DFT results

compound; system; functional; remark; result
free-standing Hf0.5Zr0.5O2 slab (parent phase: tetragonal P42/nmc, orientation: (001), cation layers: 2); alternating Hf/Zr planes, 2 F substituting for each of 2 O per 26 Å² per side, indexed to a 3.6 × 3.6 × 5.2 Å cell; r2SCAN+rVV10; "not checked against measurements; the film left that phase as it relaxed, and what it became depends on the search"; cation-plane spacing d(1–2), numbered from the outermost plane, mean of top and bottom 2.702 Å
free-standing ZrO2 slab (parent phase: tetragonal P42/nmc, orientation: (101), cation layers: 5); 3.6 × 3.6 × 5.2 Å cell setting, +1.5% equibiaxial strain, adsorbate-free; r2SCAN+rVV10; "not checked against measurements; it may have no barrier to the lower form; only metastable"; "cation-plane spacing d(1–2), numbered from the outermost plane, mean of top and bottom 2.875 Å; cation-plane spacing d(2–3), numbered from the outermost plane, mean of top and bottom 2.904 Å"
free-standing (100) slab of polar orthorhombic (Pca21) HfO2 with 6 cation layers; polar axis along c, 1 O per surface replaced by 2 Cl each, per 25 Å² cell; r2SCAN+rVV10; not checked against measurements; "cation-plane spacing d(1–2), numbered from the outermost plane, mean of top and bottom 2.482 Å; cation-plane spacing d(2–3), numbered from the outermost plane, mean of top and bottom 2.595 Å; cation-plane spacing d(3–4), numbered from the outermost plane, mean of top and bottom 2.606 Å"